Calculated properties

Within LAK on r2SCAN geometries, an O atom (bonded to 1 Ga and 2 Zn; to 1 In, 1 Ga and 2 Zn without the defect; 2.90 Å from the defect) at an O vacancy (charge +2; the missing O was bonded to 1 Ga and 2 Zn; nearest metals Zn at 2.2 Å, Ga at 2.5 Å, Zn at 2.8 Å, Ga at 3.1 Å and Ga at 3.5 Å) in non-crystalline InGaZnO4 (remark: such values missed their lab check; a learned potential made the glass) is found to have a NQCC C_Q for ¹⁷O of 3.89 MHz.